Calculated properties

Within transition-state theory on optB88-vdW//r2SCAN+rVV10 (no better than guessing on published processes), the initial uptake of bis(cyclopentadienyl)dimethylhafnium with no inhibitor on clean Cu(111) vs. AlN(0001) with 75% of the top-layer Al atoms capped by NH₂ and the other 25% by NH₃ (precursor at 10 Pa) (remark: r2SCAN+rVV10 missed its lab check on sticking probabilities; first steps on ideal surfaces, not a film's selectivity; the limits are for a further step that takes 1 s or no time; this approach missed its lab check on selectivity; uptake on AlN is rough; uptake on Cu(111) may be too high) is found to have a lower limit of log10 of the uptake rate on Cu(111) over that on AlN (150 °C) of 11.5, a lower limit of log10 of the uptake rate on Cu(111) over that on AlN (250 °C) of 9.0, a lower limit of log10 of the uptake rate on Cu(111) over that on AlN (350 °C) of 7.5, a upper limit of log10 of the uptake rate on Cu(111) over that on AlN (150 °C) of 17.2, a upper limit of log10 of the uptake rate on Cu(111) over that on AlN (250 °C) of 13.8 and a upper limit of log10 of the uptake rate on Cu(111) over that on AlN (350 °C) of 11.5.